First-principles data

compound, case, method, remark, "infrared intensity (per cell, field normal to the surface) [km/mol]"
amorphous SiO2 slab bearing 4.1 OH per square nanometer of surface, "band of the symmetric Si-Cl stretch of Cl bonded to Si (mixed with the skeletal bend at SiH bonded to two Cl and O; one mode per cell) at the reacting site after the step O-H* + SiHCl3 → O-SiHCl2* + HCl, 1.5 nm² cell", r²SCAN+rVV10, "not checked against measurements; one small patch, and a learned potential made the glass; the product may have lower forms; less sure, as it couples to atoms that were held", 0.1
clean Si(111)-2×2 with adatoms, "band of the rock of SiH3 bonded to Si (4 modes per cell) at the reacting site after the step Si2H6(g) → SiH3* + SiH3* (at an adatom and the nearest rest atom (bare Si and bare Si)), 1.5 nm² cell", r²SCAN+rVV10, "not checked against measurements; this method's intensities are noisy on Si and Ge, and weak ones by twofold or more; the product may have lower forms", 0.1
β-Si3N4(0001) with 6.0 NH2 and 6.0 NH per nm², "band of the wag of CH2 bonded to two C (one mode per cell) at the reacting site after the step N-H* + Si(nPr)Cl3 → N-Si(nPr)Cl2* + HCl, 1.5 nm² cell", r²SCAN+rVV10, not checked against measurements; the product may have lower forms, 0.9